VF3 in Pm-3m
functional: LDA+U
magnetization M: 0.50 Bohr magnetons per atom

VCd3 in Pm-3m
functional: DFT-r2SCAN
E_form: 0.16 eV atom⁻¹

trigonal Hf4 S9 Se1 Zr1 in P3m1
functional: rev-vdW-DF2
average electron effective mass: 0.67 mₑ

monoclinic Cu2 Sn1 Te3 in Cc, P1-ordered
functional: PET-OMat-S (machine-learned potential)
configurational energy (Imm2 ordering taken as zero): 0.641 meV atom⁻¹

hexagonal Mo1 Re1 Te4 in P-6m2
functional: vdW-DF-cx
remark: doubtful: the average over energy may be far from the value at the Fermi level itself, and can even change the other way
D(E) averaged from about 0.2 eV below to about 0.2 eV above E_F: 0.662 states/eV per atom

tetragonal cesium superoxide in I4/mmm, biaxially strained by +2.4% in the (001) plane, cell otherwise fixed
functional: WC
remark: doubtful: the average over energy may be far from the value at the Fermi level itself, and can even change the other way
D(E) averaged from about 0.2 eV below to about 0.2 eV above E_F: 2.319 states/eV per atom

Sr3Fe3Si2NbO14 in P321, spins 120° order
functional: DFT (LDA)
magnetization M: 0.00 Bohr magnetons per atom

orthorhombic Cd1 O4 V2 in Cmcm
functional: DFT-HSE06
remark: not the ground state; doubtful: it relaxed to a cell whose proportions differ from the given one's by over 8%
E_form: -2.23 eV atom⁻¹

cubic Pd7 Ta1 in Fm-3m
functional: MS-B86bl
D(E) averaged from about 0.2 eV below to about 0.2 eV above E_F: 0.810 states/eV per atom

hexagonal Ba1 Pd1 S3 in P63/mmc
functional: DFT-r2SCAN
E_form: -1.12 eV atom⁻¹

trigonal Au1 Co1 Cu4 Sn6 in P-3m1
functional: DFT-HSE06
D(E) averaged from about 0.4 eV below to about 0.4 eV above E_F: 0.314 states/eV per atom

C2Cl4N3P in Cmcm, at 1.5 GPa
functional: HSE06+D3
volume: 18.3 Å3/atom

monoclinic Nb1 O6 V1 Zn1 in Cm, ε = +2% along [100], all other strain components zero
functional: DFT (LDA)
directional harmonic mean hole mass ⟨1/m_h*⟩⁻¹: 2.005 mₑ

rhombohedral Cd1 Pb6 S1 Te6 in R3m
functional: DFT-r2SCAN
directional harmonic mean hole mass ⟨1/m_h*⟩⁻¹: 0.225 mₑ

tetragonal Au1 Mn1 Zn6 in P4/mmm, without spin polarization
functional: DFT-r2SCAN
D(E) averaged from about 0.4 eV below to about 0.4 eV above E_F: 0.634 states/eV per atom

tetragonal Co2 P2 Ti1 in I4/mmm
functional: DFT-PBEsol
calculated band-gap energy: 0.00 eV